Relaxed structures from a DFT study of P on Ga's site at the As core of the 30° Shockley partial in GaAs (F-43m)

They can include metastable forms and reference structures, such as a clean host or a free molecule. Learned potentials proposed many of the starting structures, and made any amorphous part.

The defect in the dipole's cell (As288Ga287P, charge +2), relaxed in r2SCAN:
576
Lattice="21.4436 -19.6645 0.9696 20.3312 19.6645 -0.8532 0 0 16.0337" pbc="T T T"
As 12.495 9.401 -0.357
Ga 28.723 10.215 -0.286
As 17.204 6.14 -0.184
As 24.156 6.121 -0.152
Ga 26.462 6.932 -0.205
As 19.494 9.397 -0.163
As 26.428 9.386 -0.209
Ga 14.833 10.213 -0.232
Ga 21.812 10.208 -0.156
As 14.857 12.672 -0.204
Ga 17.294 3.697 -0.12
Ga 24.227 3.669 -0.099
Ga 19.529 6.948 -0.15
As 21.81 12.663 -0.12
Ga 17.189 13.486 -0.13
Ga 24.119 13.474 -0.148
As 24.14 15.932 -0.07
As 17.253 15.941 -0.044
Ga 19.582 16.777 -0.017
Ga 15.251 0.46 0.083
Ga 26.863 -2.86 0.235
As 12.948 -0.437 0.158
Ga 12.975 -2.964 0.317
As 31.644 -3.589 0.395
Ga 10.726 -6.329 0.47
Ga 31.624 -6.069 0.495
As 10.745 -3.906 0.471
As 8.389 -7.01 0.596
Ga 6.103 -2.918 0.72
Ga 34.001 -2.81 0.862
As 6.191 -0.437 0.878
Ga 3.926 0.443 0.987
As 41.227 -0.424 1.104
Ga 38.934 0.412 1.162
As 4.217 2.888 1.208
As 34.164 -0.368 1.281
Ga 6.559 3.714 1.26
As 6.628 6.16 1.367
Ga 34.489 3.743 1.506
As 34.526 6.186 1.536
Ga 8.972 6.93 1.558
Ga 11.329 10.254 1.618
As 9.611 -0.572 1.721
As 11.46 2.727 1.689
As 32.19 2.991 1.675
As 13.676 6.105 1.725
Ga 29.91 6.988 1.672
As 29.891 9.43 1.694
Ga 13.814 3.651 1.817
Ga 27.684 3.673 1.85
As 27.624 6.131 1.79
Ga 16.021 6.934 1.807
As 15.997 9.39 1.786
As 22.97 9.394 1.843
Ga 18.328 10.208 1.839
Ga 25.28 10.205 1.805
As 25.274 12.663 1.837
As 18.448 2.863 1.91
As 25.386 2.853 1.91
Ga 20.765 3.678 1.92
As 20.689 6.128 1.862
Ga 23.004 6.94 1.853
As 18.34 12.664 1.876
Ga 20.66 13.484 1.895
As 23.22 -0.42 2.046
As 30.043 -0.412 1.954
P 11.748 0.37 2.014
Ga 25.524 0.4 2.007
As 20.71 15.941 1.979
Ga 23.023 16.773 1.963
As 16.305 -0.423 2.104
Ga 18.609 0.418 2.064
As 18.729 -16.789 2.21
Ga 21.037 -15.955 2.177
As 21.046 -3.686 2.188
Ga 16.433 -2.88 2.213
Ga 23.361 -2.87 2.19
As 21.102 -13.501 2.252
Ga 16.495 -12.672 2.312
Ga 23.417 -12.68 2.261
As 16.501 -10.22 2.335
As 23.445 -10.225 2.289
Ga 18.809 -9.409 2.29
Ga 25.768 -9.41 2.331
As 18.79 -6.954 2.272
As 25.765 -6.955 2.305
Ga 21.103 -6.139 2.256
As 14.139 -3.725 2.304
As 28.053 -3.682 2.283
Ga 30.374 -2.824 2.32
Ga 14.161 -6.19 2.351
Ga 28.093 -6.137 2.377
Ga 9.591 -3.027 2.42
Ga 32.17 0.65 2.377
As 30.451 -10.262 2.484
Ga 11.876 -9.455 2.467
As 11.862 -7.005 2.495
As 32.795 -6.937 2.536
Ga 7.247 -6.194 2.617
As 7.269 -3.73 2.674
Ga 35.137 -6.151 2.758
As 35.192 -3.695 2.844
Ga 7.427 0.483 2.809
Ga 37.547 -2.891 2.939
As 2.837 -0.425 2.982
Ga 0.547 0.423 3.037
As 37.792 -0.438 3.149
Ga 35.508 0.363 3.246
As 7.781 2.867 3.265
As 35.616 2.853 3.461
Ga 10.16 3.549 3.642
As 10.177 6.04 3.575
Ga 33.379 6.982 3.561
As 12.496 9.4 3.648
Ga 31.085 3.841 3.69
As 31.051 6.257 3.68
Ga 12.497 6.93 3.705
Ga 28.737 10.215 3.719
As 28.843 2.857 3.842
As 17.198 6.132 3.829
Ga 26.47 6.943 3.8
As 19.495 9.396 3.845
As 26.434 9.397 3.798
Ga 14.83 10.218 3.778
As 14.848 12.679 3.806
As 14.957 2.87 3.869
As 21.924 2.854 3.935
Ga 17.293 3.687 3.901
Ga 24.229 3.67 3.909
As 24.164 6.124 3.855
Ga 19.525 6.945 3.859
Ga 21.814 10.211 3.851
As 21.819 12.667 3.886
Ga 17.181 13.487 3.883
Ga 24.132 13.484 3.859
As 24.181 15.946 3.932
Ga 15.097 0.441 4.043
Ga 22.07 0.405 4.042
Ga 28.915 0.376 3.979
As 17.235 15.942 3.975
Ga 19.561 16.775 3.997
As 12.711 -0.412 4.124
As 19.771 -0.418 4.063
As 26.628 -0.425 4.056
As 22.181 -16.781 4.175
Ga 17.575 -15.965 4.232
Ga 24.503 -15.945 4.188
As 17.585 -3.693 4.217
As 24.531 -3.692 4.219
Ga 19.89 -2.87 4.183
As 17.636 -13.505 4.3
As 24.577 -13.493 4.269
Ga 19.944 -12.683 4.265
Ga 26.903 -12.674 4.333
As 19.962 -10.226 4.292
As 26.946 -10.218 4.35
Ga 22.277 -9.409 4.289
As 15.331 -6.969 4.343
As 22.264 -6.955 4.27
Ga 17.636 -6.149 4.278
Ga 24.585 -6.144 4.294
Ga 12.93 -2.933 4.266
Ga 26.851 -2.869 4.252
As 13.049 -10.245 4.439
Ga 15.349 -9.422 4.353
As 29.299 -6.937 4.407
As 31.661 -3.587 4.399
Ga 29.282 -9.408 4.459
Ga 10.67 -6.167 4.489
Ga 31.63 -6.068 4.5
As 10.634 -3.671 4.516
As 8.382 -6.996 4.607
Ga 6.163 -2.902 4.729
Ga 34.041 -2.847 4.855
As 6.402 -0.437 4.851
Ga 32.256 0.645 4.861
Ga 4.066 0.425 4.952
As 41.156 -0.424 5.131
Ga 38.865 0.415 5.204
As 4.239 2.879 5.207
As 34.381 -0.434 5.276
Ga 6.574 3.699 5.28
As 6.64 6.15 5.365
Ga 34.51 3.748 5.485
As 34.534 6.19 5.545
Ga 8.987 6.915 5.55
As 32.229 2.971 5.638
Ga 11.329 10.255 5.624
As 11.388 2.805 5.726
As 13.682 6.121 5.739
Ga 29.904 6.999 5.71
As 29.889 9.439 5.715
Ga 13.737 3.667 5.832
Ga 27.675 3.678 5.828
As 27.619 6.135 5.799
Ga 16.02 6.943 5.818
As 16.002 9.397 5.792
Ga 18.331 10.21 5.847
Ga 25.271 10.192 5.815
As 30.243 -0.355 5.948
As 18.449 2.861 5.922
As 25.379 2.853 5.92
Ga 20.765 3.674 5.929
As 20.687 6.124 5.869
Ga 23.001 6.933 5.858
As 22.962 9.385 5.851
As 25.256 12.644 5.851
As 18.345 12.665 5.88
Ga 20.665 13.486 5.898
As 16.278 -0.421 6.044
Ga 18.588 0.414 6.028
Ga 25.486 0.399 6.047
As 20.717 15.942 5.976
Ga 23.029 16.78 5.956
As 23.193 -0.424 6.075
As 18.713 -16.786 6.223
Ga 21.026 -15.952 6.19
As 21.041 -3.686 6.204
Ga 16.416 -2.874 6.202
Ga 23.354 -2.873 6.203
As 21.096 -13.498 6.263
Ga 16.501 -12.669 6.32
Ga 23.412 -12.672 6.273
As 23.446 -10.218 6.298
Ga 18.81 -9.406 6.303
Ga 25.771 -9.402 6.342
As 18.787 -6.952 6.289
As 25.774 -6.946 6.313
Ga 14.155 -6.163 6.337
Ga 21.1 -6.139 6.269
As 14.117 -3.692 6.275
As 28.076 -3.662 6.288
Ga 30.403 -2.787 6.319
Ga 11.547 0.417 6.275
As 16.502 -10.218 6.35
Ga 11.876 -9.454 6.442
As 11.864 -7.007 6.439
Ga 28.104 -6.122 6.383
As 30.455 -10.272 6.481
As 32.791 -6.936 6.545
Ga 7.224 -6.222 6.637
Ga 9.508 -3.012 6.64
As 7.217 -3.777 6.719
Ga 35.132 -6.149 6.777
As 35.177 -3.691 6.879
As 2.865 -0.417 6.927
Ga 37.527 -2.879 6.959
Ga 0.573 0.423 6.997
Ga 7.323 0.454 6.973
As 37.709 -0.42 7.204
As 9.479 -0.616 7.264
Ga 35.412 0.441 7.336
As 7.747 2.866 7.294
As 35.599 2.9 7.482
Ga 10.129 3.622 7.639
As 10.155 6.091 7.605
Ga 33.371 6.988 7.568
Ga 31.088 3.723 7.676
As 31.07 6.177 7.678
Ga 12.491 6.944 7.712
As 12.497 9.411 7.657
Ga 28.722 10.215 7.73
As 28.815 2.88 7.84
As 17.202 6.138 7.836
Ga 26.461 6.93 7.812
As 26.426 9.383 7.808
Ga 14.834 10.22 7.785
As 14.858 12.677 7.812
Ga 29.001 0.436 7.913
As 14.954 2.86 7.857
As 21.918 2.851 7.947
Ga 17.272 3.692 7.901
Ga 24.225 3.667 7.919
As 24.154 6.119 7.865
Ga 19.526 6.945 7.867
As 19.493 9.396 7.854
Ga 21.81 10.206 7.86
As 21.806 12.661 7.896
Ga 17.191 13.489 7.886
Ga 24.113 13.474 7.868
As 24.134 15.929 7.945
As 26.699 -0.413 8.034
As 17.253 15.943 7.972
Ga 19.582 16.778 8
As 12.961 -0.461 8.111
As 19.711 -0.415 8.072
Ga 15.206 0.425 8.058
Ga 22.022 0.4 8.057
As 22.187 -16.782 8.174
Ga 17.576 -15.958 8.249
Ga 24.508 -15.947 8.187
As 17.557 -3.682 8.224
As 24.54 -3.684 8.226
Ga 19.866 -2.865 8.191
As 17.635 -13.499 8.313
As 24.582 -13.494 8.268
Ga 19.944 -12.68 8.277
Ga 26.912 -12.683 8.335
As 19.965 -10.223 8.303
Ga 22.28 -9.406 8.3
As 15.308 -6.951 8.348
As 22.269 -6.951 8.279
Ga 17.617 -6.139 8.288
Ga 24.59 -6.137 8.301
Ga 12.975 -2.923 8.298
Ga 26.863 -2.861 8.253
As 13.027 -10.224 8.447
As 26.948 -10.224 8.355
Ga 15.333 -9.411 8.359
As 29.297 -6.942 8.414
As 31.645 -3.589 8.411
Ga 29.284 -9.415 8.46
Ga 10.723 -6.315 8.487
Ga 31.625 -6.069 8.51
As 10.752 -3.901 8.495
As 8.389 -7.013 8.614
Ga 6.091 -2.902 8.742
Ga 34.002 -2.809 8.878
As 6.128 -0.427 8.894
Ga 3.89 0.449 8.995
As 41.225 -0.424 9.122
Ga 38.933 0.411 9.18
As 4.21 2.89 9.223
As 34.167 -0.368 9.298
Ga 6.562 3.702 9.285
As 6.63 6.154 9.385
Ga 34.49 3.744 9.524
As 34.525 6.188 9.554
Ga 8.972 6.943 9.569
Ga 11.33 10.26 9.634
As 11.429 2.817 9.687
As 32.191 2.991 9.692
As 13.694 6.14 9.738
Ga 29.909 6.989 9.689
As 29.89 9.43 9.711
As 9.574 -0.621 9.787
Ga 13.745 3.691 9.814
As 27.623 6.13 9.807
Ga 16.026 6.955 9.823
As 16.005 9.406 9.802
Ga 25.273 10.196 9.821
As 18.437 2.86 9.927
As 25.384 2.852 9.927
Ga 20.753 3.674 9.937
Ga 27.683 3.673 9.867
As 20.684 6.124 9.879
Ga 22.999 6.935 9.87
As 22.964 9.387 9.86
Ga 18.332 10.216 9.856
As 25.262 12.649 9.853
As 18.343 12.671 9.893
Ga 20.662 13.487 9.912
As 30.045 -0.413 9.971
Ga 25.516 0.399 10.025
As 20.71 15.943 9.997
Ga 23.022 16.774 9.978
As 16.269 -0.413 10.118
As 23.208 -0.42 10.063
Ga 11.753 0.405 10.062
Ga 18.573 0.414 10.079
As 18.727 -16.789 10.227
Ga 21.034 -15.955 10.194
As 21.038 -3.682 10.205
Ga 16.408 -2.866 10.229
Ga 23.354 -2.87 10.207
As 21.102 -13.5 10.269
Ga 16.493 -12.666 10.33
Ga 23.419 -12.679 10.278
As 23.447 -10.224 10.306
Ga 18.806 -9.403 10.308
Ga 25.77 -9.409 10.348
As 25.766 -6.955 10.322
As 18.784 -6.948 10.291
Ga 21.098 -6.136 10.273
As 14.114 -3.7 10.317
As 28.054 -3.684 10.3
Ga 30.375 -2.825 10.337
As 16.496 -10.211 10.354
Ga 14.151 -6.16 10.367
Ga 28.095 -6.14 10.392
Ga 9.546 -3.013 10.422
Ga 32.172 0.65 10.394
As 30.45 -10.252 10.498
Ga 11.874 -9.449 10.483
As 11.86 -7.002 10.51
As 32.796 -6.933 10.552
Ga 7.23 -6.208 10.631
As 7.247 -3.761 10.686
Ga 35.139 -6.148 10.775
Ga 7.488 0.421 10.769
As 35.194 -3.692 10.861
Ga 37.549 -2.89 10.956
As 2.831 -0.425 11.003
Ga 0.545 0.422 11.06
As 37.796 -0.437 11.169
Ga 35.51 0.363 11.265
As 7.786 2.834 11.27
As 35.617 2.853 11.478
Ga 10.148 3.608 11.59
As 10.164 6.083 11.603
Ga 33.378 6.984 11.578
Ga 31.086 3.842 11.707
As 31.05 6.258 11.697
Ga 12.494 6.944 11.711
As 12.497 9.412 11.666
Ga 28.736 10.214 11.735
As 17.197 6.132 11.842
Ga 26.468 6.942 11.817
As 26.432 9.395 11.815
Ga 14.832 10.226 11.794
As 14.85 12.685 11.824
As 14.933 2.863 11.857
As 21.92 2.853 11.949
As 28.843 2.857 11.858
Ga 17.264 3.683 11.909
Ga 24.226 3.668 11.925
As 24.162 6.122 11.871
Ga 19.522 6.943 11.876
As 19.494 9.396 11.862
Ga 21.813 10.21 11.868
As 21.819 12.666 11.903
Ga 17.183 13.49 11.9
Ga 24.13 13.483 11.874
As 24.18 15.944 11.949
Ga 28.914 0.376 11.994
As 17.237 15.945 11.994
Ga 19.564 16.776 12.016
As 19.749 -0.415 12.082
As 26.627 -0.426 12.07
Ga 15.065 0.425 12.093
Ga 22.054 0.404 12.06
As 22.177 -16.781 12.191
Ga 17.576 -15.964 12.249
Ga 24.498 -15.945 12.2
As 17.571 -3.684 12.232
As 24.529 -3.692 12.233
Ga 19.878 -2.866 12.201
As 12.745 -0.437 12.197
As 17.637 -13.504 12.315
As 24.578 -13.493 12.286
Ga 19.945 -12.682 12.281
Ga 26.905 -12.674 12.345
As 19.962 -10.225 12.308
Ga 22.277 -9.409 12.305
As 22.263 -6.954 12.285
Ga 17.627 -6.14 12.297
Ga 24.584 -6.143 12.31
Ga 12.935 -2.888 12.308
Ga 26.85 -2.87 12.267
As 26.947 -10.218 12.367
Ga 15.343 -9.407 12.372
As 15.32 -6.95 12.362
As 29.3 -6.937 12.427
As 31.662 -3.587 12.417
As 13.048 -10.241 12.455
Ga 29.282 -9.408 12.477
Ga 10.667 -6.157 12.5
Ga 31.631 -6.068 12.518
As 10.638 -3.67 12.507
As 8.382 -6.998 12.619
Ga 6.163 -2.907 12.735
As 6.42 -0.442 12.838
Ga 34.042 -2.847 12.872
Ga 32.256 0.646 12.878
Ga 4.088 0.419 12.962
As 41.162 -0.424 13.157
Ga 38.87 0.414 13.227
As 4.237 2.875 13.217
As 34.38 -0.435 13.294
Ga 6.57 3.692 13.253
As 6.638 6.145 13.38
Ga 34.511 3.748 13.502
As 34.534 6.19 13.561
Ga 8.977 6.926 13.568
Ga 11.33 10.255 13.643
As 11.392 2.811 13.697
As 32.229 2.971 13.655
As 13.684 6.127 13.747
Ga 29.904 6.999 13.727
As 29.889 9.439 13.732
Ga 13.736 3.675 13.818
Ga 27.675 3.679 13.844
As 27.619 6.135 13.816
Ga 16.022 6.946 13.829
As 16.003 9.4 13.808
Ga 25.273 10.193 13.831
As 18.445 2.861 13.929
As 25.378 2.852 13.935
Ga 20.762 3.674 13.943
As 20.686 6.124 13.886
Ga 23.001 6.934 13.875
As 22.964 9.387 13.868
Ga 18.332 10.212 13.863
As 25.259 12.646 13.867
As 18.347 12.666 13.897
Ga 20.667 13.487 13.915
As 30.243 -0.355 13.964
As 20.722 15.944 13.995
Ga 23.036 16.779 13.971
As 16.272 -0.419 14.085
As 23.192 -0.424 14.087
Ga 18.584 0.414 14.065
Ga 25.486 0.399 14.061
As 18.715 -16.786 14.24
Ga 21.027 -15.954 14.207
As 21.04 -3.687 14.217
Ga 16.416 -2.871 14.23
Ga 23.354 -2.873 14.218
Ga 11.599 0.425 14.23
As 21.097 -13.499 14.279
Ga 16.501 -12.669 14.335
Ga 23.413 -12.673 14.288
As 23.446 -10.218 14.314
Ga 18.81 -9.406 14.318
As 18.787 -6.952 14.301
As 25.774 -6.945 14.329
Ga 21.099 -6.14 14.284
As 14.112 -3.682 14.307
As 28.076 -3.662 14.304
Ga 30.403 -2.787 14.335
As 16.502 -10.217 14.363
Ga 25.771 -9.401 14.358
Ga 14.152 -6.156 14.372
Ga 28.104 -6.122 14.4
As 30.453 -10.264 14.511
Ga 11.876 -9.453 14.459
As 11.862 -7.005 14.453
As 32.792 -6.936 14.565
Ga 7.229 -6.221 14.648
Ga 9.526 -3.025 14.624
As 7.228 -3.773 14.728
Ga 35.132 -6.149 14.796
As 35.177 -3.691 14.897
As 2.895 -0.418 14.949
Ga 37.527 -2.879 14.977
Ga 0.593 0.421 15.022
Ga 7.349 0.444 14.958
As 9.537 -0.606 15.229
As 37.708 -0.42 15.222
As 7.722 2.859 15.294
Ga 35.411 0.441 15.353
As 35.6 2.899 15.499
Ga 10.083 3.601 15.562
As 10.159 6.072 15.635
Ga 33.371 6.986 15.584
Ga 31.087 3.722 15.692
As 31.07 6.176 15.694
Ga 12.495 6.931 15.723
Ga 29.002 0.436 15.929
As 14.968 2.873 15.857
As 28.815 2.881 15.856
As 26.7 -0.413 16.048
As 21.92 2.852 15.96
As 19.73 -0.417 16.091
Ga 22.035 0.401 16.074
As 22.191 -16.783 16.192
Ga 24.513 -15.95 16.2
As 17.569 -3.689 16.239
As 24.541 -3.684 16.24
Ga 19.876 -2.868 16.209
Ga 17.576 -15.959 16.265
As 17.636 -13.501 16.327
As 24.581 -13.497 16.286
Ga 19.944 -12.681 16.292
Ga 26.908 -12.684 16.345
As 19.966 -10.225 16.317
Ga 22.281 -9.407 16.315
As 22.27 -6.953 16.294
Ga 17.623 -6.147 16.305
Ga 24.591 -6.138 16.317
As 26.947 -10.225 16.372
Ga 15.336 -9.42 16.375
As 15.315 -6.963 16.364
As 29.295 -6.939 16.435
As 13.028 -10.225 16.463
Ga 29.28 -9.411 16.484
